Simulation summary

r2SCAN+D3(BJ)-ATM gives Zr_Ti (site 1 of 2) in Ba4Ti3O10 in Fmm2, orthorhombic (1 in 6) a substitution energy of -0.84 eV.
r2SCAN predicts that Al_Mg in MgCu2O3 in Pmmn, orthorhombic (1 in 8) has a substitution energy of -1.00 eV.
LDA predicts that Bi substituting for Cu (site 2 of 2) in Cu3SbSe4 in I-42m (1 in 24) (remark: doubtful: it includes the strain energy of another functional's geometry) has a substitution energy of 1.12 eV.
HSE06 gives Sb substituting for Ti in Ti2Ag in I4/mmm (1 in 18) a substitution energy of -0.39 eV.
MS-B86bl predicts that Te_Se (site 3 of 3) in TiMo3S5Se3 in P3m1, trigonal (1 in 9) (remark: doubtful: it includes the strain energy of another functional's geometry) has a substitution energy of 0.59 eV.
PBEsol gives Ti_Fe in LiFeW2O8 in C2/c, monoclinic (1 in 4) (remark: not the ground state; doubtful: two programs disagree under PBEsol) a substitution energy of -5.64 eV.
PBEsol gives Ir substituting for Nb in A15 Nb3Al in Pm-3n (1 in 24) a substitution energy of -1.48 eV.
rSCAN gives Sb_As in IrAsTe in P213, cubic (1 in 8) (remark: doubtful: it includes the strain energy of another functional's geometry) a substitution energy of 0.35 eV.
HSE06 gives Mo_Ti (11-fold site) in Ti2As in P31m, trigonal (1 in 18) a substitution energy of 1.50 eV.
HSE06 predicts that Sn_Ga in ZrGaAl2 in I4/mmm, tetragonal (1 in 9) has a substitution energy of 0.47 eV.
PBEsol predicts that Ag_Au in Ti4AuC2As in P-6m2, hexagonal (1 in 4) has a substitution energy of 0.73 eV.
HSE06 gives Y substituting for La (next to 2 As, 1 Sb and 3 Te) in La6Sb2AsTe3 in P-1 (1 in 18) a substitution energy of 0.51 eV.
r2SCAN predicts that Cr_Mn in Hf2MnRh in P4/mmm, tetragonal (1 in 8) has a substitution energy of 0.69 eV.
vdW-DF2 predicts that P_Te in Ag2SnSe2Te in Cm, monoclinic (1 in 6) (remark: doubtful: it includes the strain energy of another functional's geometry) has a substitution energy of 0.74 eV.
TM predicts that In_Zn in Ti5PtZn2 in C2/m, monoclinic (1 in 8) (remark: doubtful: it includes the strain energy of another functional's geometry) has a substitution energy of 0.04 eV.
PBEsol predicts that Zn substituting for Si in beta-ZrSi in Cmcm (1 in 12) has a substitution energy of 1.01 eV.
r2SCAN+rVV10 predicts that Si_Sb in SbAs3Te6 in P21/m, monoclinic (1 in 4) (remark: doubtful: it includes the strain energy of another functional's geometry) has a substitution energy of 0.88 eV.
PBEsol gives Cu_Rh in Rh2Pd in I4/mmm, tetragonal (1 in 18) a substitution energy of 0.13 eV.
PBEsol predicts that Pt_Ti in TiAu2 in I4/mmm, tetragonal (1 in 9) has a substitution energy of 1.96 eV.
r2SCAN predicts that Zn_Ag in silver aluminium selenide in P-4m2, tetragonal (1 in 8) has a substitution energy of 0.71 eV.
PBEsol gives C_P in Sc8P3S4O in R-3m, rhombohedral (1 in 6) a substitution energy of 1.39 eV.
OFR2 predicts that Sb substituting for Si (site 2 of 4) in TiNi3Si8 in C2/m (1 in 24) (remark: doubtful: it includes the strain energy of another functional's geometry) has a substitution energy of 1.82 eV.
LDA gives Cu_Cr in cubic Laves phase NbCr2 (1 in 16) (remark: doubtful: it includes the strain energy of another functional's geometry) a substitution energy of 0.54 eV.
PET-MAD-S 1.6 (machine-learned potential) predicts that Sc_Y (site 2 of 2) in Y3GeTe2 in C2/m, monoclinic (1 in 18) has a substitution energy of 0.56 eV.
PBEsol gives P_C in HfNb2CN2 in I4mm, tetragonal (1 in 5) a substitution energy of 1.65 eV.
PET-MAD-S 1.6 (machine-learned potential) gives Si_Ge in SrPt4Ge12 in Im-3, cubic (1 in 24) a substitution energy of -0.08 eV.
PBEsol gives Bi_Te in AgCuAl2Te4 in I-4, tetragonal (1 in 16) a substitution energy of 1.56 eV.
N12 gives Se_B (site 1 of 4) in Fe5NiB6 in Amm2, orthorhombic (1 in 18) (remark: doubtful: it includes the strain energy of another functional's geometry) a substitution energy of 3.32 eV.
PBEsol predicts that Sc_Ni in L12 PtNi3 in Pm-3m, cubic (1 in 24) has a substitution energy of -1.86 eV.
r2SCAN+D3(BJ)-ATM gives Ge substituting for Bi in Na3Bi in P-3c1 (1 in 6) a substitution energy of 2.07 eV.
N12 gives Cl substituting for Te (site 7 of 8) in Cd3Zn5Te8 in P1 (1 in 16) (remark: doubtful: it includes the strain energy of another functional's geometry) a substitution energy of 0.48 eV.
PBEsol predicts that Sb substituting for Se (6-fold site) in Ge2Se3 in R-3m (1 in 21) (remark: doubtful: it includes the strain energy of another functional's geometry) has a substitution energy of 0.72 eV.